DFT results

Crystal, Case, Method, Remark, Result
polar o-Hf0.5Zr0.5O2 with 6.25% of the cations replaced by Ce, "-3% biaxially strained (001) film, disorder represented by a single Hf15Zr15Ce2O64 SQS, concerted polarization flip via Pbcm as the oxygens pass between cations from one side of their plane to the other", HSE06 on r²SCAN+rVV10 geometries, not checked against measurements, switching barrier E_b 127.0 meV per formula unit
wurtzite GaN doped with 8.33% In on the cation sites, "fully relaxed, one Ga44In4N48 SQS, uniform switching through the layered hexagonal (P6_3/mmc) structure", DFT-r2SCAN, not checked against measurements, "switching barrier E_b 477.8 meV per formula unit; ΔE between final and initial polarization states, E_final − E_initial, with dopants kept on their original sites 0.0 meV per formula unit; P_sp (half the switching charge along c) 130.7 μC cm⁻²"
Mg/Ta co-substituted wurtzite GaN with cation-site fractions of 25% Mg and 12.5% Ta, "fully relaxed, one Ga30Mg12Ta6N48 SQS, uniform switching through the layered hexagonal (P6_3/mmc) structure", DFT-r2SCAN, not checked against measurements, "switching barrier E_b 222.2 meV per formula unit; ΔE between final and initial polarization states, E_final − E_initial, with dopants kept on their original sites 1.7 meV per formula unit; P_sp (half the switching charge along c) 125.1 μC cm⁻²"
polar orthorhombic (Pca21) ZrO2 with Ge on 3.12% of the cation sites and uncompensated vacancies on 3.12% of the O sites, "stress-free, one quasi-random Zr31GeO62 cell, uniform polarization reversal through the tetragonal structure", DFT (LDA), not checked against measurements, "switching barrier E_b 30.4 meV per formula unit; ΔE between final and initial polarization states, E_final − E_initial, with dopants kept on their original sites 23.5 meV per formula unit; P_sp (half the switching charge along c) 50.6 μC cm⁻²"
"HfO2 (polar orthorhombic, Pca2_1) co-doped with Al on 3.12% and Gd on 3.12% of cation sites, with charge-compensating vacancies on 1.56% of the O sublattice", "zero stress, one Hf30AlGdO63 SQS supercell, coherent switching, oxygen moving across the cation planes, Pbcm pathway", DFT-PBEsol, not checked against measurements, "switching barrier E_b 146.3 meV per formula unit; ΔE between final and initial polarization states, E_final − E_initial, with dopants kept on their original sites -1.0 meV per formula unit; P_sp (half the switching charge along c) 69.9 μC cm⁻²"
wurtzite Al0.75Sc0.25N doped with 8.33% Y on the cation sites, "fully relaxed, one Al32Sc12Y4N48 SQS, uniform switching through the layered hexagonal (P6_3/mmc) structure", HSE06 on r²SCAN+rVV10 geometries, not checked against measurements, switching barrier E_b 120.8 meV per formula unit
polar orthorhombic (Pca21) HfO2 with La on 6.25% of the cation sites and Mo on 3.12% of the cation sites, "stress-free, one quasi-random Hf29La2MoO64 cell, uniform polarization reversal with the polar and spacer layers swapping roles", DFT-PBEsol, not checked against measurements; another path to the same state is lower, switching barrier E_b 73.4 meV per formula unit
polar o-HfO2 with 6.25% of the cations replaced by Ti, "ε = -3% (biaxial), (111) film, Hf30Ti2O64 SQS supercell, uniform P reversal along the tetragonal-mediated path", HSE06 on r²SCAN+rVV10 geometries, not checked against measurements, switching barrier E_b 22.5 meV per formula unit
hexagonal wurtzite Al0.67Sc0.33N with a cation-site Mg fraction of 4.17% and an anion-site O fraction of 4.17%, "fully relaxed, one Al30Sc16Mg2N46O2 SQS, uniform switching through the layered hexagonal (P6_3/mmc) structure", HSE06 on r²SCAN+rVV10 geometries, not checked against measurements, switching barrier E_b 69.2 meV per formula unit
wurtzite Ga0.75Sc0.25N doped with 12.5% B on the cation sites, "fully relaxed, one Ga30Sc12B6N48 SQS, uniform switching through the layered hexagonal (P6_3/mmc) structure", DFT-PBEsol, not checked against measurements, "switching barrier E_b 232.1 meV per formula unit; ΔE between final and initial polarization states, E_final − E_initial, with dopants kept on their original sites -7.4 meV per formula unit"
wurtzite GaN doped with 16.7% Gd on the cation sites, "(0001) film, +3% biaxial strain, Ga40Gd8N48 SQS cell, homogeneous polarization switching via the h-BN-like structure", HSE06 on r²SCAN+rVV10 geometries, not checked against measurements, switching barrier E_b 347.0 meV per formula unit
"In/Ta co-substituted Pca2₁ Hf0.5Zr0.5O2 (In on 3.12% of cation sites, Ta on 3.12% of cation sites)", "zero stress, single Hf15Zr15InTaO64 SQS cell, homogeneous polarization switching with polar and spacer layers interchanged", DFT-PBEsol, not checked against measurements; another path to the same state is lower, switching barrier E_b 86.3 meV per formula unit
polar orthorhombic (Pca21) Hf0.5Zr0.5O2 with Ga on 6.25% of the cation sites and F on 3.12% of the anion sites, "stress-free, one quasi-random Hf15Zr15Ga2O62F2 cell, uniform polarization reversal with oxygen crossing the cation planes, through Pbcm", HSE06 on r²SCAN+rVV10 geometries, not checked against measurements, switching barrier E_b 165.7 meV per formula unit
polar orthorhombic (Pca21) HfO2 with Al on 12.5% of the cation sites and F on 6.25% of the anion sites, "stress-free, one quasi-random Hf28Al4O60F4 cell, uniform polarization reversal through the tetragonal structure", DFT-r2SCAN, not checked against measurements; a more distorted form of the stress-free polar phase is lower; the tetragonal structure is distorted, "switching barrier E_b 42.4 meV per formula unit; ΔE between final and initial polarization states, E_final − E_initial, with dopants kept on their original sites 32.8 meV per formula unit; P_sp (half the switching charge along c) 35.5 μC cm⁻²"
wurtzite Al0.83Sc0.17N doped with 16.7% Lu on the cation sites, "fully relaxed, one Al32Sc8Lu8N48 SQS, uniform switching through the layered hexagonal (P6_3/mmc) structure", DFT-PBEsol, not checked against measurements, "switching barrier E_b 90.1 meV per formula unit; ΔE between final and initial polarization states, E_final − E_initial, with dopants kept on their original sites -6.3 meV per formula unit; P_sp (half the switching charge along c) 108.2 μC cm⁻²"
"ZrO2:Be (Pca2₁, 3.12% cation-site substitution, 1.56% of O sites vacant for charge balance)", "zero stress, one Zr31BeO63 SQS supercell, coherent switching, oxygen moving across the cation planes, Pbcm pathway", HSE06 on r²SCAN+rVV10 geometries, not checked against measurements, switching barrier E_b 171.1 meV per formula unit